DFT results

[r2SCAN] HfGeO4 (I41/a): elongation of the equilibrium crystal habit = 1, Wulff shape flatness = 1.29, fractional area of the dominant set of symmetry-equivalent faces on the Wulff polyhedron = 22 %, ⟨γ⟩_Wulff = 1.52 J m-2, E_form (5 nm NP) = -2.703 eV atom⁻¹, sphericity Ψ of the equilibrium particle shape = 0.942
[r2SCAN0] ScHf7O16 (Fm-3m): density = 10.06 g/cm³, energy relative to competing phases = 153 meV/atom
[HSE06, as a correction to r2SCAN] β-NaFeO2-type LiGaSe2(010): electron affinity χ calculated with HSE06 = 3.39 eV, HSE06 E_vac − E_VBM at the most stable surface = 6.60 eV
[r2SCAN] Sc2Te3 (Fddd): bulk modulus B = 39 GPa
[r2SCAN+U+rVV10] ZnAu2O4(001) (I4_1/amd): surface energy γ = 0.65 J m-2
[r2SCAN] Y2NiZn (Fm-3m): formation energy = -0.33 eV atom⁻¹
[r2SCAN] Ta2Mo3 (I4/mmm), (105) surface: surface energy γ = 2.99 J m-2
[the study of a defect in HSE06 (in r2SCAN+rVV10's lattice)] ordered AlSb0.75As0.25 (P-43m), point defect Fe_Al: HSE06 defect acceptor level above the VBM = 0.38 eV, HSE06 ionization energy of the deepest defect level, measured from the nearer band edge = 0.38 eV
[PBEsol] TiV2Ga (Cmcm): formation energy = -0.24 eV atom⁻¹
[r2SCAN+rVV10] Zn2Ge2SbAs3 (C2): mean atomic volume = 23.6 Å³ per atom
[r2SCAN] Y11NiAl20O48 (F222): mean atomic volume = 10.7 Å³ per atom
[r2SCAN+rVV10] TbAlSi2O7 (P2_1/c) (remark: 4f moments left out): net magnetic moment μ = 0.00 μB/atom